Calculated properties

formula, space group, case, method, remark, result
In2Ga2P2SbAs, "Pmm2, No. 25", "SL with (m, n) = (2, 2)", MACE-MPA-0 (machine-learned potential), -, volume per atom 26.5 Å^3/atom
Ta2Nb2CN2, I-4m2, 1 + 1 superlattice, PET-OMat-S (machine-learned potential), -, bulk elastic modulus 288 GPa
HfSTe, -, freestanding sheet, optB86b-vdW, -, density of electronic states g(E) within roughly 0.2 eV on either side of the Fermi level 0.221 states/eV per atom
CrPCl, -, freestanding sheet, vdW-DF-C09, doubtful, CBM depth below vacuum 5.63 eV